{"formula": "MgGe2O5", "sg": "Cmcm", "xc": "GGA-PBEsol", "static dielectric constant": 12.4}
{"formula": "ScGa2N3", "sg": "Imm2", "xc": "GGA-PBEsol", "remark": "without LO-TO splitting", "highest Γ-point phonon frequency [cm^-1]": 635}
{"formula": "MgZrRu4", "sg": "F-43m", "xc": "LDA", "DOS near EF (about ±0.2 eV) [states/eV per atom]": 1.111, "G_VRH [GPa]": 48.63, "polycrystalline Young's modulus (Hill) [GPa]": 136.2, "elastic stiffness constant C11 [GPa]": 262.5, "elastic stiffness constant C12 [GPa]": 212.4, "elastic stiffness constant C44 [GPa]": 75.66}
{"formula": "FePd intermetallic", "sg": "I4_1/amd", "case": "-0.5% equibiaxial strain in (001)", "xc": "r²SCAN", "volume per atom [Å³ per atom]": 13.7}
{"formula": "Ta2P (tantalum phosphide)", "sg": "P-62m", "xc": "PET-OMat-S (machine-learned potential)", "K0 [GPa]": 212}
{"formula": "Zr2N (zirconium nitride)", "sg": "P4_2/mnm", "xc": "HSE", "remark": "doubtful: it includes the strain energy of another functional's geometry", "formation energy [eV atom⁻¹]": -1.35}
{"formula": "PtPdNi2Si2 (platinum palladium nickel silicide)", "sg": "P3m1", "xc": "HSEsol", "DOS near EF (about ±0.2 eV) [states/eV per atom]": 0.279}
{"formula": "CdHfO3 (cadmium hafnium oxide)", "sg": "R-3", "case": "+2.4% biaxial strain in (10-10), no Poisson relaxation", "xc": "GGA-PBEsol", "lowest zone-center optical phonon frequency (negative if imaginary) [cm^-1]": 89.32}
{"formula": "He", "sg": "Pm-3n", "xc": "LDA", "remark": "without LO-TO splitting", "highest Γ-point phonon frequency [cm^-1]": 316}
{"formula": "Hf2Sn intermetallic", "sg": "Cmmm", "case": "-1% equibiaxial strain in (100)", "xc": "r²SCAN", "a [Å]": 4.526, "cell parameter along the b axis [Å]": 14.02, "unit-cell edge length c [Å]": 4.033, "ρ [g cm⁻³]": 12.34, "mean nearest-neighbour distance [Å]": 3.005, "shortest bond length from Hf to its first coordination sphere [Å]": 2.973}
{"formula": "ordered Pd2Si0.75Ge0.25", "sg": "I4mm", "xc": "r²SCAN+SOC", "DOS near EF (about ±0.4 eV) [states/eV per atom]": 0.174, "energy of mixing ΔE_mix (reference states: Pd2Si and Pd2Ge, both in space group P4/nmm) [meV/atom]": 2.537}
{"formula": "Ti2FeIr2CuGa2", "sg": "P-4m2", "xc": "r²SCAN", "ρ [g cm⁻³]": 11.30, "mean nearest-neighbour distance [Å]": 2.592, "a [Å]": 4.241, "unit-cell edge length c [Å]": 6.038, "⟨d⟩ from the Fe site to its 8 NNs [Å]": 2.597}